Simulation summary

[r²SCAN+rVV10] a free-standing (001) film of 6 cation layers cut from polar orthorhombic (Pca21) HfO2, polar axis c, at -1.5% biaxial strain, with 1 × (OH⁻ added on the positive face and H⁺ added on the negative face) per 25 Å² cell (remark: not checked against measurements; rough, as the bare film leaves this phase): energy change from the bare film (per pair of charges put on the faces, taking up H2O, negative if favorable) = -0.926 eV
[LDA on r²SCAN+rVV10 geometries] polar o-phase (Pca21) ZrO2 (011) film with 4 layers of metal ions and vacuum on both sides, polarized along c, with F⁻ adsorbates on the positive surface and fluorine substituted for oxygen on the negative, each at a coverage of 1 per 38 Å² (remark: not checked against measurements; rough, as the bare film leaves this phase): energy change from the bare film (per pair of charges put on the faces, taking up HF and giving off H2O, negative if favorable) = -1.702 eV
[LDA on r²SCAN+rVV10 geometries] a free-standing (001) film of 6 cation layers cut from polar orthorhombic (Pca21) Hf0.5Zr0.5O2, polar axis c, Hf and Zr in alternate planes, with 1 × (O replaced by N on the positive face and H⁺ added on the negative face) per 26 Å² cell (remark: not checked against measurements; rough, as the bare film leaves this phase): energy change from the bare film (per pair of charges put on the faces, taking up NH3 and giving off H2O, negative if favorable) = 2.022 eV